Computed values

At the GLLB-SC level, Y2CdS4 thiospinel ((001)-plane biaxial strain: -3%) shows a mean electron mass of 0.27 m_e.
At the rVV10 level, monoclinic ordered Sn0.125Ge0.875S0.125Se0.875 (Pm, no. 6) (ε_[001] = -0.75%, uniaxial) (remark: doubtful) shows a mean electron mass of 0.41 m_e.
According to MS2, monoclinic ordered In0.25Al0.75P0.5As0.5 (Pm, no. 6) (+2.4% biaxial strain in (001), no Poisson relaxation) has a mean electron mass of 0.35 m_e.
According to DFT (PBE), Ba3HfTi2O9 (Amm2) (+2% uniaxial strain along [001]) has a mean electron mass of 0.93 m_e.
At the DFT (PBEsol) level, trigonal YScAlN3 (P3m1, no. 156) ((10-10)-plane biaxial strain: -0.8%) (remark: doubtful: the gap is so narrow that the bands may be inverted) shows a mean electron mass of 0.26 m_e.
According to r²SCAN+D3(BJ)-ATM, tetragonal ordered Ga0.5Al0.5P0.25As0.75 (P-4m2, no. 115) (remark: doubtful) has a mean electron mass of 0.33 m_e.
At the DFT (PBEsol) level, Hf2ZrGeO8 (P2) (on the lattice of Hf2TiGeO8) shows a mean electron mass of 1.31 m_e.
At the PBE+D3 level, rhombohedral LiInNF (R3m, no. 160) shows a mean electron mass of 0.22 m_e.
According to rev-vdW-DF2, orthorhombic HfGeTi2O8 (Pmm2, no. 25) ((001)-plane biaxial strain: -2%) has a mean electron mass of 0.59 m_e.
At the DFT (PBEsol) level, tetragonal strontium aluminum niobate (P4/mmm, no. 123) ((100)-plane biaxial strain: -2%) (remark: doubtful) shows a mean electron mass of 0.39 m_e.
At the DFT (PBEsol) level, orthorhombic Zr3N2O3 (Cmc2_1, no. 36) shows a mean electron mass of 1.17 m_e.
According to DFT-LDA, orthorhombic ordered Sc0.5In0.25Ga0.25N (Pmm2, no. 25) has a mean electron mass of 0.47 m_e.